the gas-phase dissociation ZnCl(OAc)⁺ (rearranged) → ZnCl⁺ + OAc was studied in ωB97M-V//ωB97X-D3(BJ) (remark: not checked against measurements), where its dissociation energy (T = 0 K) equals 3.01 eV.